InAs0.875P0.125/In0.8125Ga0.1875As0.125P0.875 heterojunction (substrate: InP(001)) by HSE06 with spin–orbit coupling -> conduction band step from InAs0.875P0.125 to In0.8125Ga0.1875As0.125P0.875 0.402 eV, valence band step from In0.8125Ga0.1875As0.125P0.875 to InAs0.875P0.125 0.410 eV, theoretical Eg(InAs0.875P0.125) 0.447 eV, theoretical Eg(In0.8125Ga0.1875As0.125P0.875) 1.26 eV